Calculated properties

## the gas-phase dissociative electron attachment e⁻ + WClBr4 → WClBr3 + Br⁻
PBE0-D3(BJ)//ωB97X-D3(BJ) results
remark: not checked against measurements
0 K thermochemical limit for the reaction: -1.15 eV

## electron-impact fragmentation of Ni(CO)2(PH3) gas into the anion Ni(CO)2⁻ and the cation PH3⁺
CCSD(T)//ωB97X-D3(BJ) results
remark: not checked against measurements; some of this molecule's thresholds have a large triples correction; spin-contaminated
0 K thermochemical limit for the reaction: 10.64 eV

## the gas-phase dissociative ionization e⁻ + BHI → BH + I⁺ + 2 e⁻
ωB97M-V//ωB97X-D3(BJ) results
remark: not checked against measurements
0 K thermochemical limit for the reaction: 12.98 eV

## the gas-phase dissociative electron attachment e⁻ + GeMe3(NSi2H6) → GeMe2(NSi2H6)⁻ + CH3
B2GP-PLYP-D3(BJ)//ωB97X-D3(BJ) results
remark: not checked against measurements
0 K thermochemical limit for the reaction: 1.53 eV

## the gas-phase dissociative electron attachment e⁻ + Zn(O2CH)2 → Zn(O2CH)⁻ (rearranged) + O2CH
CCSD(T)//ωB97X-D3(BJ) results
remark: not checked against measurements
0 K thermochemical limit for the reaction: 2.91 eV

## gas-phase dissociative ionization e⁻ + AlMe(vinyl) → AlMe + C2H3⁺ + 2 e⁻
r²SCAN-D4//ωB97X-D3(BJ) results
remark: not checked against measurements
0 K thermochemical limit for the reaction: 11.10 eV

## gas-phase dissociative electron attachment e⁻ + GeMe(NH2)3 → Ge(NH2)3 + CH3⁻
CCSD(T)//ωB97X-D3(BJ) results
remark: not checked against measurements
0 K thermochemical limit for the reaction: 3.35 eV

## gas-phase dissociative ionization e⁻ + P(OMe) → P⁺ + OCH3 + 2 e⁻
ωB97M-V//ωB97X-D3(BJ) results
remark: not checked against measurements
0 K thermochemical limit for the reaction: 13.56 eV

## the gas-phase dissociative ionization e⁻ + ZnMe(OEt) → Zn(OEt) + CH3⁺ + 2 e⁻
PBE0-D3(BJ)//ωB97X-D3(BJ) results
remark: not checked against measurements
0 K thermochemical limit for the reaction: 13.11 eV

## gas-phase electron-impact dissociative ionization Si(SiH3)3 + e⁻ → SiH3⁺ + Si(SiH3)2 + 2e⁻
ωB97M-V//ωB97X-D3(BJ) results
remark: not checked against measurements
0 K thermochemical limit for the reaction: 10.52 eV

## gas-phase dissociative ionization e⁻ + Mo(OEt) → Mo⁺ + OEt + 2 e⁻
PBE0-D3(BJ)//ωB97X-D3(BJ) results
remark: not checked against measurements; a structure keeps a stray imaginary mode
0 K thermochemical limit for the reaction: 10.05 eV

## gas-phase ion-pair formation e⁻ + MeNHNH2 → NH2NHCH2⁺ + H⁻ + e⁻, parent molecule: methylhydrazine
r²SCAN-D4//ωB97X-D3(BJ) results
remark: not checked against measurements
0 K thermochemical limit for the reaction: 9.03 eV